LDA run on wurtzite GaN doped with 16.7% In on the cation sites, (0001) film at +3% biaxial strain, one quasi-random Ga40In8N48 cell, uniform polarization reversal through the layered hexagonal structure (remark: the same calculation in r2SCAN+rVV10 missed its lab check; real films switch at far lower fields) finished: intrinsic coercive field from the maximum slope of the switching path, forward = 33.5 MV/cm, backward-switching intrinsic Ec, from the steepest gradient of the energy–polarization path = 33.4 MV/cm
ωB97M-V/SMD//B3LYP-D4 run on second intermediate in the aqueous cleavage of the Hf-O bond of Hf(OH)3-OTi(OH)3 (a cluster model of doped or mixed HfO2) by H3PO4, 3 further explicit waters, etchant at 1 mol/L, a path on which the metal first binds the new group; at this point: with the bond whole and a new group other than water on the metal finished: Hf–O(leaving group) Wiberg bond index = 0.52
r²SCAN on HSE06 geometries run on alpha-GaN, Zn-Sc pair (Zn_Ga–Sc_Ga), charge 0, spin 1/2, about Cs symmetry, nucleus: Sc with 4 N at 2.06 Å, part of the defect, 5.05 Å from the atom with the most spin finished: local spin population from Voronoi analysis = 0.010 electrons
r²SCAN on r²SCAN+rVV10 geometries run on bare monoclinic-phase HfO2 (001) substrate, surface Hf atom (bonded to 6 O, and to O of the adsorbate; 1.2 Å below the adsorbate-free surface's top heavy atom) beside intact adsorbed CO2, coverage 0.95 per nm² (remark: the surface is metastable, as it has a lower form) finished: Bader charge on Hf in the ground state = 2.63 e, Bader charge of Hf with the core hole (hole charge included) = 2.78 e
DD-RSH-CAM run on luzonite Ga3AlAs4, Pd substituting for Ga, an ordered alloy finished: r_min(Pd–As), charge state q = -2 = 2.44 Å, palladium displacement from the lattice site in the -2 charge state = 0.00 Å
r²SCAN on HSE06 geometries run on diamond cubic Si (space group Fd-3m), interstitial Ti, charge 0, spin 1, about C3v symmetry, nucleus: Si with 4 Si at 2.33 to 2.41 Å and 1 Ti at 2.47 Å, 2.47 Å from the atom with the most spin, mean of 3 alike (remark: the ground state is unsure) finished: local spin population from Voronoi analysis = 0.035 electrons
RPBE + harmonic transition-state theory on rescaled r²SCAN geometries and vibrations run on Mo3Al (space group No. 223), interstitial He diffusion, under 1 bar of He, as if the solution stayed dilute and no compound formed (remark: not checked against measurements) finished: log10 P (permeability in atoms/m/s, T = 100 °C) = -56.8, log10 P (permeability in atoms/m/s, T = 400 °C) = -24.3, log10 P (permeability in atoms/m/s, T = 800 °C) = -9.2
r²SCAN+rVV10//rev-vdW-DF2 run on the reaction CH3CH2I* → C2H5* + I* on Ru(0001) precovered with 2.9 CH2CHCH2 per nm², 1.02 nm² cell (remark: the same calculation in rev-vdW-DF2 missed its lab check on clean surfaces' barriers; the program warned about an electronic state) finished: energy barrier for the surface reaction from the adsorbed initial state = 0.08 eV, activation energy of the reverse reaction from the separately adsorbed products = 1.97 eV, transition-state destabilisation relative to the clean surface, both energies referenced to the gas (positive = less stable) = 0.26 eV
r²SCAN+rVV10 run on hydroxylated α-cristobalite SiO2(101) with 4.9 single silanols per nm², reaction O-Sb(OEt)2* + Se(SiMe3)2 → O-Sb(OEt)(Se(SiMe3))* + SiMe3(OEt) (ligand swap with a co-reactant; following O-H* + Sb(OEt)3 → O-Sb(OEt)2* + EtOH; the grafted Sb is bonded to one O of the surface), 1.63 nm² cell (remark: not checked against measurements; includes a rearrangement after desorption) finished: product desorption energy = -0.16 eV
r²SCAN+rVV10 with HSE06 band edges run on BiSbTe3 (space group No. 10), In substituting for Bi, an ordered alloy, in the growth that favours it most, with chemical potentials relative to the elements of -0.72 eV for In and -0.34 eV for Bi (remark: an unsure finite-size correction; not checked against measurements) finished: charge-state 0 formation energy (EF at the VB maximum) = 0.13 eV, ΔHf (EF = E_VBM + Eg/2) = 0.13 eV
HSE06 on r²SCAN geometries run on amorphous In-Ga-Zn oxide (In:Ga:Zn = 1:4:1), Ga atom (bonded to 4 O; 3.21 Å from the defect) at an O vacancy (charge +2; the missing O was bonded to 1 Ga and 2 Zn; nearest metals Ga at 2.2 Å, Zn at 2.4 Å, Zn at 2.6 Å, Ga at 3.2 Å and Ga at 3.5 Å) (remark: such values missed their lab check; a learned potential made the glass; includes a lasting rearrangement of the glass) finished: ⁷¹Ga C_Q = -15.6 MHz
rev-vdW-DF2//r²SCAN+rVV10 run on β-PbF2(111) slab, reaction Pb* + 2 F* + HCl(g) → Pb vacancy + PbFCl(g) + HF(g) at a top Pb atom (originally bonded to 7 F), 1.35 nm² cell (remark: r2SCAN+rVV10 missed its lab check on which materials etch; may include a rearrangement of the surface; the vacancy's form may be peculiar to r2SCAN+rVV10) finished: energy of the overall reaction per atom removed = 2.95 eV
r²SCAN on r²SCAN+rVV10 geometries run on amorphous phase of MgAl2O4, one He atom, at one cell's lowest site, centred 2.4 Å from the nearest atom of the undisturbed glass, closest contact He to O 2.46 Å (remark: not checked against measurements; a learned potential made the glass) finished: solution energy E_sol (gas-phase reference, negative = bound) = 0.33 eV
HSE06 ΔSCF on r²SCAN+rVV10 geometries run on clean GaAs(110) surface, surface Ga atom (bonded to 3 As, and to C of the adsorbate; 0.3 Å below the adsorbate-free surface's top heavy atom) beside intact adsorbed AlMe3, coverage 0.74 per nm² (remark: its lab check passed, but had no case like this; its calibration, in a metal, may not carry over) finished: Ga 2p3/2 binding energy (referenced to the vacuum level of the adsorbate-free surface, calibrated to one measured line) = 1121.47 eV
r²SCAN run on 2H-WS2, vacancy-C pair (V_S–C_S), 2H polytype, at the measured lattice, charge 0, C3v symmetry, local vibrational mode: the highest of 2, 2-fold degenerate finished: ¹²C→¹³C isotope shift of the harmonic frequency for the defect's C atom = -29.7 1/cm
binary-encounter-Bethe (BEB) theory on G0W0 levels//ωB97X-D3(BJ) run on gaseous In(AsH3), name: (arsine)indium (remark: not checked against measurements) finished: electron-impact TICS at 8 eV = 1.52 Å², electron-impact TICS at 10 eV = 2.46 Å², electron-impact TICS at 12 eV = 3.45 Å², electron-impact TICS at 15 eV = 5.11 Å², electron-impact TICS at 20 eV = 7.42 Å², electron-impact TICS at 30 eV = 10.0 Å²
HSE06 on r²SCAN geometries run on a-In-Ga-O (cation ratio In:Ga = 1:5), O atom (bonded to 3 Ga; 3.96 Å from the defect) at an O vacancy (charge 0; the missing O was bonded to 1 In and 2 Ga; nearest metals Ga at 1.3 Å, Ga at 1.4 Å, In at 2.6 Å, Ga at 3.3 Å and In at 3.7 Å) (remark: such values missed their lab check; a learned potential made the glass) finished: ¹⁷O quadrupole coupling C_Q (eQV_zz/h) = 5.79 MHz
r²SCAN with a full core hole run on a-InGaZnO (In:Ga:Zn = 5:1:3), O atom (neighbours Zn at 1.89 Å (which has 4 O), Zn at 2.01 Å (4 O), Zn at 2.02 Å (4 O), In at 2.31 Å (5 O); 3.3 Å from the defect) at an O vacancy (charge +2; the missing O was bonded to 2 In and 2 Zn; nearest metals In at 2.1 Å, Zn at 2.4 Å, In at 2.5 Å, Zn at 2.7 Å and Zn at 2.9 Å) (remark: such values missed their lab check; a learned potential made the glass; includes a lasting rearrangement of the glass) finished: O K-edge XAS onset shift vs. the same atom in the defect-free structure = -0.15 eV, O K-edge XAS spectral centroid relative to that of the same atom in the absence of the defect = 0.08 eV
HSE run on O vacancy with added H near the Al2O3/GaN(0001) interface, 4.8 Å into the amorphous Al2O3 from interface 1, the Ga face, (0001), of GaN against Al2O3 (remark: one site in one model) finished: total spin magnetisation in charge state -1 = 0.00 Bohr magnetons, distance from the H atom to its nearest bonded neighbor, Al, in the -1 charge state = 1.577 Å, partial charge of the hydrogen atom from intrinsic atomic orbitals, charge state -1 = -0.20 e
optB86b-vdW on r²SCAN geometries run on Ir (space group No. 225), vacancy-assisted Y migration, on Ir's site, paired with a vacancy of Ir (remark: not checked against measurements) finished: barrier to long-range 3D migration = 2.41 eV, maximum saddle-point energy of the dopant-moving jumps, with the lowest dopant–vacancy pair as zero = 0.87 eV, Eb(solute–vacancy), with Eb > 0 for attraction = 0.39 eV
r²SCAN run on amorphous In-Ga-Zn oxide (In:Ga:Zn = 3:1:1), O atom (bonded to 3 In; 3.94 Å from the defect) at interstitial H (charge -1; as H on metal; nearest metals In at 1.9 Å, In at 2.2 Å, Ga at 2.8 Å, Zn at 2.9 Å and In at 2.9 Å) (remark: such values missed their lab check; a learned potential made the glass; usually not the lowest form at this charge) finished: ¹⁷O quadrupole coupling C_Q (eQV_zz/h) = 3.75 MHz, quadrupole asymmetry parameter η = 0.51
HSE06 on r²SCAN geometries run on amorphous In-Zn oxide (In:Zn = 1:2), In atom (bonded to 4 O and 1 H; to 5 O without the defect; 1.83 Å from the defect) at interstitial H (charge -1; as H on metal; nearest metals Zn at 1.6 Å, In at 1.8 Å, Zn at 2.3 Å, Zn at 3.3 Å and In at 3.4 Å) (remark: such values missed their lab check, which had only other elements; a learned potential made the glass; usually not the lowest form at this charge) finished: ¹¹⁵In quadrupole coupling C_Q (eQV_zz/h) = -205 MHz
CCSD(T)//ωB97X-D3(BJ) run on gas-phase dissociative ionization e⁻ + GaCl(NMe2) → GaCl + NMe2⁺ (rearranged) + 2 e⁻ (remark: not checked against measurements) finished: 0 K thermochemical limit for the reaction = 6.63 eV
transition-state theory with Eckart tunneling on r²SCAN-D4//ωB97X-D3(BJ) run on gas-phase ligand exchange between HfI4 and TiCl4 to form HfClI3 and TiCl3I (remark: not checked against measurements; a lower saddle may exist; overstated, as the saddle lies below the reactants) finished: log10 k_HPL at 100 °C (k in cm³/molecule/s) = -15.2, log10 k_HPL at 200 °C (k in cm³/molecule/s) = -15.2, log10 k_HPL at 300 °C (k in cm³/molecule/s) = -15.2, log10 k_HPL at 400 °C (k in cm³/molecule/s) = -15.2